| crystal | space group | case | functional | remark | result |
|---|---|---|---|---|---|
| low quartz (silica) | - | pair made of a fluorine interstitial and sulfur on the oxygen site, charge -1, atom: S with 2 Si at 2.03 to 2.30 Å, part of the defect | HSE06 ΔSCF on r²SCAN geometries | such values missed their lab check, which had only other elements | S 2p core-level binding energy shift relative to substitutional S on the O site in charge state 0 -2.23 eV |
| an adlayer of SiCl on Si-terminated tetragonal MoSi2(112) | - | 1.24 nm² cell | r²SCAN+rVV10//rev-vdW-DF2 | not checked against measurements | mean formation energy per adsorbate at 0.8 per nm², referenced to SiH₄(g), HCl(g) and H₂(g) -1.13 eV; mean formation energy per adsorbate at 9.7 per nm², referenced to SiH₄(g), HCl(g) and H₂(g) -1.05 eV |
| tBuNH2 adsorbed on bare Ir(111) | - | coverage 0.98 × 10¹⁴ cm⁻², molecular state | rev-vdW-DF2 | the same calculation in r2SCAN+rVV10 missed its lab check | adsorption energy (negative if bound) -1.51 eV |
| interstitial Ir in amorphous HfSiO₄ | - | charge state q = +3, electron chemical potential at midgap, average over the cells' most stable sites | DD-PBE0 on r²SCAN geometries | not checked against measurements; a learned potential made the glass | formation energy with μ_Ir set to the energy of an isolated Ir atom -2.05 eV |
| non-crystalline HfO₂ carrying 6.7 OH per nm² of surface | - | F atom (bonded to Xe; accepting an H bond from O) of intact adsorbed XeF2, adsorbate coverage of 0.84 per nm² | r²SCAN+rVV10 | one small patch, and a learned potential made the glass; at best metastable, as a reacted form is lower | bond distance R(F–Xe) 1.99 Å; H···acceptor distance of the hydrogen bond accepted from O 1.93 Å; height above the topmost non-hydrogen atom of the adsorbate-free surface 0.5 Å |
| short-circuited capacitor of tetragonal P42/nmc ZrO₂(100) with Ti-terminated TiN(111) electrodes | - | 8 cation planes thick, clamped to the polar phase's lattice, pseudocubic indices, fourfold axis in the plane along the polar phase's long axis, rock-salt TiN strained to fit the film, abrupt single-domain model | LDA on r²SCAN+rVV10 geometries | not checked against measurements | energy difference ΔE with respect to the equivalent polar-film capacitor 3 meV per formula unit |
| the gas-phase reaction AlH2(CH3CH(CH3)O) → AlH3 + CH3C(CH3)O | - | - | rev-vdW-DF2//PBE0-D3(BJ) | the same calculation in ωB97M-V missed its lab check | enthalpy of reaction at 298 K 177.1 kJ mol⁻¹ |
| C in place of one Ni atom in the top plane of the Ni-terminated δ-Ni2Si(100) surface | - | axes b < a < c, C relaxes off the site | rev-vdW-DF2 | - | height of C relative to the top atomic plane of the clean surface -0.38 Å; off-site displacement of C 0.94 Å; nearest-neighbor C–Si distance 1.88 Å; nearest-neighbor C–Ni distance 1.99 Å; partial charge on C from Bader analysis -1.69 e; Δr_max (host atoms) 0.69 Å |
| tetragonal Hf₀.₅Zr₀.₅O₂ in P42/nmc with La at 3.12% and Sc at 3.12% of the cation sites and O vacancies at 1.56% of the O sites for charge neutrality | - | fully relaxed, single Hf₁₅Zr₁₅LaScO₆₃ SQS | r²SCAN+rVV10 | the tetragonal cell is distorted, and is tetragonal only on average | mass density ρ 8.071 g cm⁻³; effective infrared-active mode frequency 233 cm⁻¹ |
| Hf on free-standing graphene with an O_4 divacancy (O substituting rim carbons) | - | - | r²SCAN+rVV10 | this method missed its lab check; a lower state that displaces an atom of the sheet isn't counted | −ΔE_ads at the most stable site, relative to the free atom 6.05 eV; relative energy of the deepest site (zero: Hf atom in its bulk) 0.64 eV; energy at the most stable site relative to an adatom on the pristine sheet -4.41 eV |
| palladium | Fm3̄m | Clᵢ diffusion, Cl in 7-fold Pd coordination at the rate-determining saddle point for three-dimensional diffusion | r2SCAN meta-GGA | run without spin, though r2SCAN would give the crystal moments | q_Bader(Cl) -0.29 e; Cl Bader volume 12.5 Å3 |
| Ru(EtCp)2 adsorbed on bare TiN(100) | - | coverage 0.86 × 10¹⁴ cm⁻², molecular state | r²SCAN+rVV10 | - | adsorbate net charge from Bader analysis -0.08 e; Δφ upon adsorption -0.38 eV |
| amorphous In-Ga-Zn oxide (In:Ga:Zn = 5:1:3) | - | O atom (bonded to 1 In, 1 Ga and 2 Zn; 3.57 Å from the defect) at an O vacancy (charge 0; the missing O was bonded to 2 In and 2 Zn; nearest metals In at 1.4 Å, Zn at 1.8 Å, Zn at 2.6 Å, In at 2.6 Å and Zn at 3.1 Å) | HSE06 on r²SCAN geometries | such values missed their lab check; a learned potential made the glass; the sign means little, as η is near 1 | ¹⁷O C_Q -1.43 MHz |
| H-covered 4H-SiC(000-1) with bilayer steps | - | band of the bend of SiH bonded to three C (4 modes per cell) at the reacting site before the step H* + H* → H2(g) (at two neighbouring atoms of a step's edge (Si-H and Si-H); with very narrow terraces), 2.6 nm² cell | DFT (PBEsol) | not checked against measurements; less sure, as it couples to atoms that were held | absolute IR intensity A per cell (E-field perpendicular to the surface) 33 km/mol |
| H-covered Si(001)-2×1 | - | band of the Ge-H stretch of GeH2 bonded to two Si (the lower in wavenumber of 2 such; one mode per cell) at the reacting site before the step H* + H* → H2(g) (with one atom from each of two neighbouring top atoms that aren't dimerised (SiH-H and GeH-H); each site atom also has an outer H), 2.4 nm² cell | DFT (PBEsol) | - | average length of the stretching bonds 1.549 Å |
| clean Ru(0001) | - | intact adsorbed tricarbonyl(2,3-dimethylbutadiene)ruthenium, adsorbate coverage of 0.99 per nm² | r²SCAN on r²SCAN+rVV10 geometries | at best metastable, as a reacted form is lower | work function of the adsorbate-covered surface 4.10 eV |
| InGaZnO₄ in the amorphous state | - | O atom (neighbours Ga at 1.88 Å (which has 4 O), Ga at 1.90 Å (4 O), In at 2.12 Å (5 O); 2.72 Å from the defect) at an O vacancy (charge +1; the missing O was bonded to 2 In and 2 Ga; nearest metals In at 2.0 Å, Ga at 2.1 Å, Ga at 2.3 Å, In at 2.6 Å and Zn at 2.9 Å) | HSE06 on r²SCAN geometries | not checked against measurements; a learned potential made the glass; it may ionize in a larger cell; this form is never the stable one in HSE06 | ¹⁷O isotropic hyperfine coupling constant -136 MHz; principal value of A(¹⁷O) with the smallest magnitude -122 MHz; intermediate-magnitude principal value of the ¹⁷O hyperfine tensor -123 MHz; ¹⁷O hyperfine principal value (largest in magnitude) -164 MHz |
| H-terminated Si₀.₇₅Ge₀.₂₅(001)-(2×1) apart from the reaction site, pseudomorphically strained to Si (−1.0%) | - | reaction SiHCl3(g) → SiHCl2* + Cl* (dissociative adsorption) at the two atoms of one dimer (bare Ge and bare Ge), 2.36 nm² slab cell | transition-state theory on r²SCAN+rVV10 | this method missed its lab check on barriers; one random arrangement of the alloy | log10(rate/s⁻¹) per free site from the gas at 1 Torr, 400 °C 0.5; log10(rate/s⁻¹) per free site from the gas at 1 Torr, 600 °C 0.6; log10(rate/s⁻¹) per free site from the gas at 1 Torr, 800 °C 0.8; log10(rate/s⁻¹) per free site from the gas at 1 Torr, 1000 °C 0.9; log10 of the rate constant in s⁻¹ from the adsorbed state at 400 °C 8.8; log10 of the rate constant in s⁻¹ from the adsorbed state at 600 °C 9.4 |
| the gas-phase dissociative ionization e⁻ + WSF → WS + F⁺ + 2 e⁻ | - | - | ωB97M-V//ωB97X-D3(BJ) | not checked against measurements; a ground state's spin is unsure | reaction threshold energy from thermochemistry at 0 K 23.38 eV |
| otherwise uncovered (101̄0) surface of GaN | - | reaction In(CH3)3(g) + NH2* → NH(In(CH3)2)* + CH4(g) (exchange with a surface group; the two bonds swap partners) at a surface Ga atom, neighbouring N capped by H, 1.32 nm² simulation cell | transition-state theory on ωB97M-V//r²SCAN+rVV10 | not checked against measurements; a lower path may exist; other bonds change too | log10(rate/s⁻¹) per free site from the gas at 1 Torr, 700 °C -2.2; log10(rate/s⁻¹) per free site from the gas at 1 Torr, 900 °C -1.9; log10(rate/s⁻¹) per free site from the gas at 1 Torr, 1100 °C -1.7 |
| parallel bilayer of H-MoTe2 midway between AbA BcB and AbA CaC stacking | - | anions in capital letters, lowest plane first, electric field D/ε0 applied along the stacking axis, positive bottom to top, atoms not allowed to move | rev-vdW-DF2 | not checked against measurements | relative stacking energy at 2 V/nm (AbA BcB at the same field set to zero) 21.74 meV per unit cell |
| aqueous-phase Si–C bond cleavage by H2O in a SiF₃-CH₃ cluster model of low-k organosilicate glass | - | pure water, 3 explicit water molecules added, via the associative pathway | LC-ωPBE-D3(BJ)/SMD//B3LYP-D4 | this method missed its lab check | G(reactant complex) − G(separated reactants) at 25 °C 23.5 kJ mol⁻¹; G_rel of the 1st TS (forming Si–O bond, 25 °C, zero at separated reactants) 34.9 kJ mol⁻¹; Gibbs energy of the addition intermediate at 25 °C measured from the isolated reactants 29.8 kJ mol⁻¹; Gibbs free energy change from the separate reactants to transition state 2 (Si–C bond rupture with 2 H transfers) at 25 °C 149.2 kJ mol⁻¹; G(product complex) − G(separated reactants) at 25 °C -55.9 kJ mol⁻¹ |
| gas-phase reaction HfCpCl3 + Si(OH)(CH3)(OSiH3)2 → Hf(OSi(CH3)(OSiH3)2)CpCl2 + HCl | - | second reactant: a molecular model of a silanol beside a methyl; surface modeled: a low-k organosilicate | ωB97M-V//ωB97X-D3(BJ) | not checked against measurements | enthalpy of the singlet transition state relative to the separated reactants at 298 K -13.3 kJ mol⁻¹ |
| organosilicate glass (SiCOH) with one methyl group to each Si (modelled as Si22C22O33H66) | - | reaction Si-CH3 + H2 → Si-H + CH4 of one molecule with one Si-CH3 bond, at one 1.84 Å bond picked as typical, with the attacked Si bonded to 3 O and 1 C, and the leaving C to 3 H and 1 Si at angles of 111°, 111° and 111° to the bond | transition-state theory on r²SCAN+rVV10 | not checked against measurements; the glass is a bond-switching model; other bonds change too; no tunnelling or back reaction | log₁₀ A (pre-exponential factor A in s⁻¹, with zero-point correction, 25 °C) 8.7; base-10 logarithm of the unimolecular rate constant in s⁻¹ for reaction of the pre-reactive complex at 400 °C -14.1; log10 of the rate in s⁻¹, normalized per bond, at the equilibrium gas loading for 1 bar and 400 °C -16.3; log₁₀ A (pre-exponential factor A in s⁻¹, with zero-point correction, 400 °C) 8.8; base-10 logarithm of the unimolecular rate constant in s⁻¹ for reaction of the pre-reactive complex at 900 °C -4.5; log10 of the rate in s⁻¹, normalized per bond, at the equilibrium gas loading for 1 bar and 900 °C -6.6 |
| hydroxylated monoclinic ZrO₂ (1̄11) surface with a bridging OH density of 4.5 nm⁻² | - | tricarbonyl(trimethylenemethane)ruthenium adsorbed on a full inhibitor layer of trimethoxy(propyl)silane (bound by Si(nPr)(OMe)3 + H* → SiC5H13O2* + CH4O; 2.3 per nm²), less one molecule per cell,, in-plane cell area 1.33 nm², pressure of the gas 10 Pa | transition-state theory on HSE06-D3(BJ)//r²SCAN+rVV10 | not checked against measurements; with estimated vibrations | log10 of the equilibrium fractional coverage by the intact molecule at 250 °C, ignoring reactions -1.9 |
| β-silicon nitride | - | arsenic on the silicon site, charge 0, spin 1/2, about Cs symmetry, nucleus: As with 4 N at 1.84 to 1.93 Å, part of the defect and with the most spin | DD-PBE0 on HSE06 geometries | this charge is never the stable one; the isotropic part lacks core polarization | ⁷⁵As isotropic hfcc 5076 MHz; ⁷⁵As dipolar hyperfine coupling A_dip (A∥ = A_iso + 2A_dip) 53.7 MHz |
| alpha-quartz GeO2 | P3121 | Mo on Ge's site | r²SCAN with HSE06 band edges | such peaks were too low in GaN | Eem (radiative h⁺ capture, initial charge +1) 1.74 eV |
| CO₂ adsorbed on the (110) facet of Al₃Ti with Al as the terminating layer | - | - | rev-vdW-DF2 | this method missed its lab check | adsorption energy E_ads (negative = bound) -0.83 eV; E_f [H₂O(g)/CH₄(g)/H₂(g) reference] 1.16 eV |
| amorphous-phase Al₂Lu | - | generated by the melt-quench method, ionic motion neglected | PBEsol + Kubo-Greenwood | the same calculation in r2SCAN missed its lab check on glasses; a learned potential made the glass | residual resistivity 132 μΩ-cm |
| L10 PtZn | P4/mmm | - | HSE06 hybrid DFT | not checked against measurements | spin-summed Fermi surface area 28.3 Å⁻²; ⟨vF⟩ 14.4 ×10⁵ m/s; Fermi-level DOS per atom 0.184 states/(eV atom) |
| Σ5 (310)[001] symmetric tilt GB in CsCl-type RuAl with Cl on Al sites | - | areal solute density 1.18 atoms/nm² | RPBE | not checked against measurements | most-stable-site segregation energy, bulk RuAl same-site reference, negative when bound -1.86 eV |
| periodic anatase TiO₂/SnO₂ (001) heterostructure | - | 2 and 2 cation planes in turn, stress-free, space group Pmma | r²SCAN+rVV10 | not checked against measurements | relative contribution of O orbitals to the VB edge 0.95; Ti character of the CBM 0.98 |